DFT results

crystal & system & functional & remark & ¹⁷O quadrupolar coupling constant C_Q [MHz] \\
\hline
amorphous InGaZnO4 (cooled at 270 K/ps) & O atom (bonded to 1 In, 1 Ga and 1 Zn; 2.75 Å from the defect) at an O vacancy (charge +2; the missing O was bonded to 2 In and 2 Zn; nearest metals Zn at 1.6 Å, Zn at 1.9 Å, In at 2.5 Å, In at 2.6 Å and Ga at 3.0 Å) & LAK on r2SCAN geometries & such values missed their lab check; a learned potential made the glass; includes a lasting rearrangement of the glass; the sign means little, as η is near 1 & -3.73 \\